Simulation summary

With HSE06 hybrid DFT, we obtain for a complex of a Ta atom occupying a Zr lattice site and a Cl atom occupying an O lattice site (TaZr–ClO) in monoclinic ZrO2 (charge -1, spin 1/2, on the O site with 3 Zr at a mean 2.09 Å, about C1 symmetry, nucleus: O with 3 Zr at 2.12 to 2.18 Å and 1 Ta at 2.19 Å, 2.19 Å from the atom with the most spin) (remark: this charge is never the stable one) a ¹⁷O Fermi contact term of -2.05 MHz, a ¹⁷O dipolar hyperfine coupling T (A∥ = a_iso + 2T) of -5.66 MHz, a quadrupolar coupling constant χ of oxygen-17 of -0.74 MHz, a η_EFG of 0.54, an atomic spin population (Voronoi partitioning) of 0.054 electrons and a Np↑ − Np↓ in the atom's PAW sphere of 0.017 electrons.
With r²SCAN-D4/SMD//B3LYP-D4 with no outer waters and a literature proton hydration energy, we obtain for the acid dissociation [WO2(C2H3O2)(OH)(H2O)2] ⇌ [WO2(C2H3O2)(OH)2(H2O)]⁻ + H⁺ in water (ligand, in any protonation state: acetate) (remark: the same calculation in ωB97M-V/SMD missed its lab check; the method's mean absolute error on like measurements is 4.0 log units) a pK_a at 25 °C of 0.4.
Calculations on an O atom (bonded to 1 In and 2 Ga; to 2 In and 1 Ga without the defect; 2.87 Å from the defect) at an O vacancy holding two H (charge +2; as one H on metal and a hydroxyl; the missing O was bonded to 2 In and 2 Zn; nearest metals In at 2.1 Å, In at 2.1 Å, Zn at 2.2 Å, Zn at 2.5 Å and Ga at 3.4 Å) in a-InGaZnO4 model prepared by cooling at 3 K/ps with HSE06 on r²SCAN geometries (remark: such values missed their lab check; a learned potential made the glass) yield a ¹⁷O quadrupole coupling constant (C_Q) of 4.88 MHz.
With LDA on r²SCAN+rVV10 geometries, we obtain for a short-circuited Au(001)/PbTiO3(001)/Au(001) capacitor with a tetragonal P4mm film (monodomain ferroelectric of 16 cation planes, TiO2 facing the bottom electrode and PbO the top, fcc Au epitaxially strained to it, atomically sharp interfaces, up-polarized after the down state reversed spontaneously) (remark: not checked against measurements; the electrode is strained by up to 5.7%; a band edge may be pinned at the Fermi level) an out-of-plane electric field Ez inside the film (negative if antiparallel to P) of -2.1 MV/cm.
With r2SCAN meta-GGA, we obtain for interstitial Ga diffusion in CoSi2 [Fm-3m, No. 225] (remark: not checked against measurements; a lower, disordered structure isn't counted) a migration barrier within the (010) plane of 2.97 eV, a barrier to long-range 3D migration of 3.01 eV and a highest saddle-point energy along the Ga diffusion path relative to bulk Ga of 4.67 eV.
With PBEsol on HSE06 geometries, we obtain for a complex of a N atom occupying an O lattice site and a Li atom occupying a Mg lattice site (NO–LiMg) in MgO [Fm-3m, No. 225] (charge +3, spin 1/2, about Cs symmetry, nucleus: Mg with 6 O at 2.03 to 2.42 Å, 3.23 Å from the atom with the most spin, mean of 2 alike) a ²⁵Mg quadrupolar coupling constant CQ of 7.67 MHz and an atomic spin population (Voronoi partitioning) of 0.002 electrons.
With transition-state theory on HSE06-D3(BJ)//r²SCAN+rVV10, we obtain for the reaction O-Y(MeCp)2* + H2O → O-Y(MeCp)(OH)* + MeCpH (co-reactant's ligand exchange; following O-H* + Y(MeCp)3 → O-Y(MeCp)2* + MeCpH; the grafted Y is bonded to one O and one OH of the surface) on α-cristobalite SiO2(101) slab with 4.9 single Si–OH groups per square nanometer of surface (computational cell spanning 1.63 nm^2) (remark: r2SCAN+rVV10 missed its lab check on barriers; the products lie above the transition state) a common logarithm of the rate coefficient in s⁻¹ for reaction from the adsorbed state at T = 400 °C of 6.0.
Calculations on the etch step (*GeH)(*Si)2Si(OH) + HF(g) → (*Si)2SiF(OH) + *GeH2 (HF breaking the Si-Ge dimer bond) on Si0.5Ge0.5(100) in which every dimer has its Si capped by OH and its Ge by H, on alternate sides of the row (Si site with starting neighbours O 1.66 Å, Si 2.35 Å, Si 2.37 Å, Ge 2.47 Å, cell area 1.22 nm²) with transition-state theory on ωB97M-V//r²SCAN+rVV10 (remark: r2SCAN+rVV10 missed its lab check on barriers; one random arrangement of the alloy) yield a log10 of the gas-surface reaction rate per open site in s⁻¹ at 1 Torr and 250 °C, gas phase as the initial state of -7.0, a log10 of the gas-surface reaction rate per open site in s⁻¹ at 1 Torr and 600 °C, gas phase as the initial state of -2.9, a log10 of the unimolecular rate constant in s⁻¹ at 25 °C, adsorbed state to transition state of -14.9, a log10 of the unimolecular rate constant in s⁻¹ at 250 °C, adsorbed state to transition state of -3.0 and a log10 of the unimolecular rate constant in s⁻¹ at 600 °C, adsorbed state to transition state of 3.4.
With rev-vdW-DF2//r²SCAN+rVV10, we obtain for the removal of one surface atom as NO(g) on clean (100) surface of cubic TaN after uptake of 10.4 O atoms/nm² (in-plane supercell area: 0.77 nm2) (remark: not checked against measurements; a lower structure may exist; a rebuilt layer, which a real surface needn't reach; an upper bound; r2SCAN+rVV10's magnetism here may be an artefact; the slab may be too thin; the starting surface has a lower form) a removal energy at the easiest site found, with any ligands taken from the surface of 7.83 eV.
Calculations on ZnO [P63mc, No. 186] (wurtzite-type, shear along [1-100] on (0001) superimposed on a constant 4 GPa hydrostatic pressure, other stresses relaxed, stress and strain excluding the hydrostatic preload) with GGA-PBEsol (remark: not checked against measurements) yield an ideal shear strength (ISS) taken as the first peak in true stress of 7.00 GPa and a γ_eng at τ_peak of 31.5 %.
With ωB97M-V//ωB97X-D3(BJ), we obtain for electron-induced charge-separating dissociation of the isolated Fe(CO)3(THF) complex into Fe(CO)3⁻ and THF⁺, with the electron scattered (thf: tetrahydrofuran) (remark: not checked against measurements; far from the other functionals; a ground state's spin is unsure) a thermochemical onset at 0 K of 8.88 eV.
Calculations on a Zn atom (bonded to 4 O; 2.57 Å from the defect) at interstitial H (charge -1; as a hydroxyl; nearest metals Zn at 2.6 Å, In at 2.6 Å, In at 2.7 Å, In at 2.8 Å and In at 2.8 Å) in amorphous In-Zn-O with In:Zn = 5:1 with r2SCAN meta-GGA (remark: such values missed their lab check; a learned potential made the glass; it may ionize in a larger cell; metals trap two of the electrons, and in HSE06 such forms are almost never as stable as charge +1; includes a lasting rearrangement of the glass; the sign means little, as η is near 1) yield a ⁶⁷Zn C_Q of -24.4 MHz and a quadrupolar asymmetry of 0.95.
Calculations on Ga-substitutional As in freestanding ML GaS with rev-vdW-DF2 (remark: not checked against measurements) yield an E_f^0 referenced to solid arsenic and solid gallium of 2.49 eV.
Calculations on the Co interstitial (Co_i) in diamond-cubic Ge (at the measured lattice, charge +1, spin 1, about Td symmetry, nucleus: Co with 10 Ge at 2.52 to 2.85 Å, part of the defect and with the most spin) with HSE06 hybrid DFT (remark: not checked against measurements) yield a cobalt-59 electric quadrupole coupling constant eQV_zz/h of 0.00 MHz.
With r2SCAN meta-GGA, we obtain for Ca on Al's site in Al [Fm-3m] (remark: not checked against measurements) a solution energy of Ca relative to bulk Ca of 0.64 eV.
Calculations on gaseous SiH3(Me-amd) (name: (N,N'-dimethylacetamidinato)silane) with G0W0@ωB97X-D3(BJ)//ωB97X-D3(BJ) yield an ionisation energy of occupied level 7, counted from the highest, degenerate levels grouped of 13.7 eV, an ionisation energy of occupied level 8, counted from the highest, degenerate levels grouped of 14.2 eV, an ionisation energy of occupied level 9, counted from the highest, degenerate levels grouped of 14.6 eV, an ionisation energy of occupied level 10, counted from the highest, degenerate levels grouped of 14.9 eV, an ionisation energy of occupied level 11, counted from the highest, degenerate levels grouped of 15.9 eV and an ionisation energy of occupied level 12, counted from the highest, degenerate levels grouped of 16.4 eV.
Calculations on the (112)[1-10] symmetric tilt grain boundary in C11b WSi2 (pulled along its normal at 0 K with the lateral lattice held, 42-site bicrystal 4.5 Å across at its narrowest with boundaries 14 Å apart, 450 eV cutoff, strain counted from the clean bicrystal's length, tension positive) with r2SCAN meta-GGA yield a normal stress at 0% strain of 0.0 GPa, a normal stress at 3% strain of 11.5 GPa, a normal stress at 6% strain of 19.5 GPa, a normal stress at 9% strain of 23.6 GPa, a normal stress at 9.75% strain of 22.8 GPa and a normal stress at 10.5% strain of 22.3 GPa.
With rev-vdW-DF2, we obtain for CH3C(C)CH3 adsorbed on Al/Ru-terminated RuAl(110) (remark: this method missed its lab check) a formation energy relative to CH4(g) and H2(g) of 2.68 eV.
With harmonic transition-state theory on rev-vdW-DF2, we obtain for the reaction NHNH* → 2 NH* on Rh(100) (remark: this method missed its lab check on barriers) a log10 of the forward rate constant in s⁻¹ at 200 °C of 5.3, a log10 of the forward rate constant in s⁻¹ at 300 °C of 6.8, a log10 of the forward rate constant in s⁻¹ at 400 °C of 7.8, a log10 of the site-normalized backward rate constant in s⁻¹ at unit coverages, 300 °C of -3.6 and a log10 γ at 300 °C, γ = reaction probability per gas-surface collision of 0.0.
Calculations on a complex of the H interstitial and substitutional Mg (H_i–Mg_C) in diamond (C) (charge 0, spin 1/2, about Cs symmetry, nucleus: C with 4 C at 1.47 to 1.56 Å, 1.47 Å from the atom with the most spin, mean of 2 alike) with PBEsol on HSE06 geometries yield a ¹³C Fermi contact term a of -8.01 MHz, an axial component b of the carbon-13 hyperfine tensor (A∥ = a + 2b) of 2.19 MHz and an atomic spin population (Voronoi partitioning) of 0.014 electrons.
Calculations on a Ga atom (neighbours O at 1.81, 1.91, 1.92, 2.02 and 2.02 Å; nearest metal Zn at 2.82 Å) in amorphous Ga-Zn-O with Ga:Zn = 1:1 (defect-free, melt-quenched sample 3) with LAK ΔSCF on r²SCAN geometries (remark: not checked against measurements; a learned potential made the glass) yield a Ga 2p BE shift vs. mean Ga BE of the defect-free film of -0.10 eV.
With r²SCAN+rVV10, we obtain for the reaction Ga(C2H5)3(g) → Ga(C2H5)2* + C2H5* (dissociative adsorption; Ga(C2H5)2 goes to the Sb atom and C2H5 to the Ga atom) at two bonded surface atoms (bare Ga and bare Sb) on clean GaSb(110) (1.58 nm² cell) (remark: this method missed its lab check on barriers) a transition-state energy relative to the adsorbed state of 0.31 eV, an apparent barrier referenced to separated reactants of -0.87 eV, a reverse barrier of 0.57 eV and an overall kinetic barrier (largest cumulative energy climb between any state and a later one) of 0.31 eV.
With r²SCAN+rVV10, we obtain for polar orthorhombic Hf0.5Zr0.5O2 (space group Pca2₁) (epitaxial constraint: polar phase (011), biaxial strain +3%, orientation of lowest energy for this phase, 1 SQS, Hf16Zr16O64) (remark: not checked against measurements) a short lattice constant of the pseudocubic cell of 5.053 Å, a length of the middle pseudocubic axis of 5.096 Å and a longest cell edge in the pseudocubic setting of 5.408 Å.
With PBE0-D3(BJ)//ωB97X-D3(BJ), we obtain for the vapor-phase conversion of RuHCl3 and BH3 into RuH2Cl2 and BH2Cl by exchange of ligands (remark: not checked against measurements; a ground state's spin is unsure; one step's saddle wasn't found in DFT) an enthalpy of the activated complex at 298 K relative to the separated-reactant asymptote (triplet route, elementary step 2 of 2) of -112.0 kJ mol⁻¹.
With r2SCAN meta-GGA, we obtain for Sc diffusion via vacancies in CuAl2 [I4/mcm, No. 140] (on the Al sublattice, in a pair with one Al vacancy) (remark: not checked against measurements) a solute–vacancy binding energy (positive = attractive) of 1.18 eV.
With rev-vdW-DF2//r²SCAN+rVV10, we obtain for the etch step (*N)3SiF + HF(g) + H2O(g) → (*N)2SiF2 + *NH + H2O(g) (HF breaking the Si-N back bond, with H2O as the proton's relay) on β-Si3N4(10-10) with 4.5 NH2 and 4.5 NH per nm² (1.32 nm² cell) (remark: not checked against measurements) a net energy change from isolated reactants to isolated products of -0.34 eV and a ΔEr for the most favorable site identified (isolated reactants → isolated products) of -0.61 eV.
With RPBE, we obtain for Au/NiAl(110) (single adatom, bare surface) (remark: the same calculation in r2SCAN+rVV10 missed its lab check on metal adatoms) an adatom adsorption energy, E_ads = E(slab+atom) − E(slab) − E(atom) of -2.603 eV.
With r2SCAN meta-GGA, we obtain for Ir on B's site in zinc-blende BP [F-43m] (remark: the spin is unsure) an unpaired-electron count n_unp at a net charge of +2 of 0.0, an unpaired-electron count n_unp at a net charge of +1 of 1, an unpaired-electron count n_unp at a net charge of 0 of 0.0, an unpaired-electron count n_unp at a net charge of -1 of 1, an Ir site-projected magnetic moment inside the PAW augmentation sphere, defect charge +1 of 0.30 μB and an Ir site-projected magnetic moment inside the PAW augmentation sphere, defect charge -1 of 0.27 μB.
With a mean-field microkinetic model on r²SCAN+rVV10//rev-vdW-DF2 (worse than guessing on published processes), we obtain for Pt thermal ALD process Pt(CH2CHCH2)2/1,3-cyclohexadiene on Pt(111) (doses: 10 Pa for 2 s then 100 Pa for 10 s, with 5 s purges, chd: 1,3-cyclohexadiene) (remark: this model missed its lab check; the precursor already loosens a ligand as it lands; the model has no sink for the precursor's carbon, so any that stays limits growth; unlimited, CVD-like growth from an endless supply of gas) a net number of Pt atoms deposited per unit area per cycle at 100 °C of 16 atoms/nm².
Calculations on an O atom (bonded to 3 Ga; 2.73 Å from the defect) at an O vacancy with one H 3.9 Å away (charge -1; as H on metal; the missing O was bonded to 2 Ga and 2 Zn; the metals nearest to the vacant site are Ga at 1.4 Å, Ga at 1.7 Å, Ga at 2.1 Å, Ga at 3.0 Å and Ga at 3.6 Å) in amorphous Ga-Zn oxide (Ga:Zn = 5:1) with r2SCAN meta-GGA (remark: such values missed their lab check; a learned potential made the glass; metals trap two of the electrons) yield a ¹⁷O quadrupole coupling constant (C_Q) of 6.01 MHz and a quadrupolar asymmetry of 0.47.
With r2SCAN meta-GGA, we obtain for InGaZnO4 (R3m) with Te on 11.1% of the Ga sites (1.4×10²¹ cm⁻³) (crystal with Ga and Zn in separate layers, periodic array of neutral dopants, at the undoped r2SCAN lattice, site symmetry m, no spin-orbit coupling) (remark: not checked against measurements; another form is close in energy, and other methods may prefer it) a calculated mean energy of the majority-spin Te p level in the gap relative to the VBM of 1.60 eV, a calculated minimum energy of the majority-spin Te p impurity band in the band gap, measured from the valence-band edge of 1.54 eV, a calculated E_top of the majority-spin Te p gap level − E_VBM of 1.63 eV, an electron filling of the majority-spin tellurium p level in the bandgap of 100 % and a localisation on Te of the majority-spin Te p defect level in the gap of 50 %.
Calculations on the reaction Si2H6* → SiH3SiH2* + H* on Ni-terminated δ-Ni2Si(100) (axes b < a < c) precovered with 5.7 CO per nm² (periodic surface cell of 1.05 square nanometres) with RPBE//rev-vdW-DF2 (remark: not checked against measurements; an adsorbate has partly split; it may split as it lands; the layer rearranges into a higher form than its reference, and a lower one may exist) yield a reaction energy relative to isolated adsorbed species, without coadsorbate interactions of -0.33 eV.